DFT results

crystal  system  functional  remark  slab kinetic energy at 26.4 fs [eV]  slab kinetic energy at 41.7 fs [eV]  slab kinetic energy at 66.4 fs [eV]  slab kinetic energy at 91 fs [eV]  slab kinetic energy at 112.7 fs [eV]  slab kinetic energy at 134.3 fs [eV]
hydroxylated monoclinic HfO2(001), with 7.6 bridging OH per nm², after adding 7.6 HF per nm²  one impact of a neutral 50 eV Ar atom, incident along the normal, aimed at a point 0.1 Å from the highest Hf atom, on a line that passes 0.70 Å from F at the top and 1.99 Å from H at the top, slab at 0 K, depths below the host's highest atom, negative above it  r2SCAN molecular dynamics  the total energy wasn't well conserved; one trajectory, not a mean  20.17  25.63  20.81  19.83  19.72  18.52